Calculations on Bi2 Mg8 Rh1 (space group No. 12) with DFT (r2SCAN) (remark: metallic, and in good metals electrons carry most of the heat) yield a bulk over shear modulus of 4.19, a longitudinal sound speed of 3.40 km/s, a transverse sound speed of 1.45 km/s, a mean sound speed of 1.64 km/s, a Debye temperature of 172 K and a minimum lattice thermal conductivity of 0.44 W/(m K).

Calculations on PtSi4P4 (space group P1) with DFT (r2SCAN) yield a calculated band gap of 0.1 eV.

With r2SCAN+rVV10, we obtain for Cs3Rb2Br5 (space group C2/m) an energy above hull of 31 meV/atom, a cohesive energy of 3.14 eV/atom and a density of 3.64 g/cm³.

Calculations on TlInCr2O8·2H2O (space group C2/m) with DFT (r2SCAN) yield an electron effective mass of 7.50 m_e.

With DFT (r2SCAN), we obtain for Al3 Cl1 Na4 O12 Si3 (space group No. 218) a nearest neighbours (Si–O) of 1.62 Å, a nearest neighbours (Al–O) of 1.74 Å, a nearest neighbours (Na–O) of 2.33 Å and a nearest neighbours (Na–Cl) of 2.72 Å.

With DFT (r2SCAN), we obtain for Ca4 In5 Sc1 (space group No. 123) a permittivity at 633 nm (ε1) of -6.3 and a permittivity at 633 nm (ε2) of 18.

Calculations on Heusler Ru2NbGa (space group Fm-3m) with DFT (r2SCAN) yield an elastic constant (C11) of 413 GPa, an elastic constant (C12) of 171 GPa and an elastic constant (C44) of 126 GPa.

With DFT (r2SCAN), we obtain for Mg5 Pd2 Sc1 (space group No. 71) a nearest neighbours (Mg–Pd) of 2.70 Å, a nearest neighbours (Mg–Mg) of 2.88 Å and a nearest neighbours (Sc–Pd) of 2.89 Å.

Calculations on As1 Cl6 Cs1 Pb1 (space group No. 149) with r2SCAN+rVV10 yield a mean Bader basin volume (Cs) of 39.3 Å³, a mean Bader basin volume (Pb) of 24.7 Å³, a mean Bader basin volume (As) of 14.1 Å³ and a mean Bader basin volume (Cl) of 34.0 Å³.

Calculations on PdPt2Bi4 (space group C2/m) with r2SCAN+rVV10 yield an elastic constant (C46) of 9.0 GPa.

With DFT (r2SCAN), we obtain for TaMo7 (space group Cmmm) a resistivity times mean free path along worst axis of 7.79 ×10⁻¹⁶ Ω m².

Calculations on Ga1 In3 Sn1 (space group No. 11) with DFT (r2SCAN) yield a field gradient Vzz (Ga) of 2.80 ×10²¹ V/m², a field gradient's asymmetry (Ga) of 0.26, a quadrupole coupling size (Ga) of 11.6 MHz, a highest NQR line (Ga) of 5.86 MHz, a field gradient Vzz (Sn) of -3.36 ×10²¹ V/m² and a field gradient's asymmetry (Sn) of 0.63.